Simulation summary

Crystal, Symmetry, Theory, Softest optical mode frequency at q = 0 (negative if unstable) [1/cm]
TaNbN₂, Imm2, MACE-MPA-0 (machine-learned potential), 178.5
Ta4GeAlC2, P-6m2, SevenNet-l3i5 (machine-learned potential), 49.73
Al4P3N, P-43m, PET-MAD-S 1.6 (machine-learned potential), 175.9
PbSnC₂, P3m1, r²SCAN, 54.34